Calculated properties

amorphous HfO$_{2}$ surface bearing 6.7 OH groups per nm², reaction O-H* + GaCl3 → O-GaCl2* + HCl, A = 1.19 nm² per cell by optB88-vdW//r2SCAN+rVV10 (remark: not checked against measurements; one patch of a glass that a learned potential made) -> net reaction energy with reactants and products at infinite separation -0.75 eV